Calculated properties

Q: What does DFT-PBEsol give for NiTaTiSi₅ (space group P4/mmm)?
A: The density of states within about 0.2 eV of the Fermi energy is 0.602 states/eV per atom.